vdW-DF-cx gives Au5Mn2Sb in I4/mmm (remark: doubtful: it includes the strain energy of another functional's geometry) a ΔH_f of 0.08 eV/atom.

MACE-MPA-0 (machine-learned potential) gives Mn2Co3Sn in P-3m1 a ΔH_f of -0.08 eV/atom.

SevenNet-l3i5 (machine-learned potential) gives TaNb2 in Cmmm a ΔH_f of -0.01 eV/atom.

DFT (PBEsol) gives Ti3VS6 in R-3 a ΔH_f of -1.41 eV/atom.

DFT (PBEsol) gives K3SiTe3 in C2/m a ΔH_f of -0.79 eV/atom.

r2SCAN+SOC gives Sc2Pd3Au4 in C2/m (remark: doubtful: it includes the strain energy of another functional's geometry) a ΔH_f of -0.73 eV/atom.

r2SCAN+rVV10 predicts that Hf2ZrSe3Te3 in P3m1 (remark: doubtful: it includes the strain energy of another functional's geometry) has a ΔH_f of -1.28 eV/atom.

DFT (PBEsol) gives IrCoSi in P4/nmm a ΔH_f of -0.43 eV/atom.

r2SCAN meta-GGA gives YPd2Pb2 in I4/mmm a ΔH_f of -0.39 eV/atom.

DFT (PBEsol) predicts that FeGeAl in I4mm has a ΔH_f of -0.23 eV/atom.

HSE06 hybrid DFT predicts that MgHg2Se3 in P-3m1 (remark: doubtful: it includes the strain energy of another functional's geometry) has a ΔH_f of -0.48 eV/atom.

r2SCAN+rVV10 predicts that Fe3SnTe2 in P6_3/mmc has a ΔH_f of 0.05 eV/atom.

DFT (PBEsol) predicts that MgSnPAs in I212121 has a ΔH_f of -0.28 eV/atom.

rev-vdW-DF2 predicts that GeAs2Te4 in R3m (30% unlike-species pairs, R3m ordering) has a ΔH_f of -0.04 eV/atom.

DFT (PBEsol) predicts that AlB4N3P2 in R3m has a ΔH_f of -0.59 eV/atom.

PET-OMat-S (machine-learned potential) gives Ca2HfS2Se2 in I4/mmm a ΔH_f of -1.63 eV/atom.